Br₆Cs₂Ge (space group Fm3̄m) | r2SCAN+rVV10 | formation energy: -1.3 eV/atom
potassium mercury selenide (K₂HgSe₂) (space group I4/mmm) | r2SCAN meta-GGA | formation energy: -1.0 eV/atom